Computed values

According to r2SCAN+rVV10, the etch step (*N)2(*NH)SiF + HF(g) + NH3(g) → (*N)(*NH)SiF2 + *NH + NH3(g) (HF breaking the Si-N back bond (to *N), with NH3 as the proton's relay) on amorphous Si3N4 with 4.3 F and 4.3 NH per nm² (at the Si that starts bonded to F at 1.59, N at 1.69, N at 1.80 and N at 1.84 Å, whose 1.84 Å bond breaks, 1.16 nm² cell) (remark: its edge-sharing tetrahedra may be unusually reactive; one patch of a glass that a learned potential made; one site of one small amorphous model; the surface is metastable, as it has a lower form) has a length of the new Si-F bond in the product of 1.59 Å and a length of the new N-H bond in the product of 1.01 Å.